Calculations on C15H15NO8 (space group No. 2) with r²SCAN+rVV10 yield a number of 2p electrons per nitrogen atom in filled states of 1.9 and a centre of gravity of the occupied N 2p states with respect to the top of the valence band of -7.96 eV.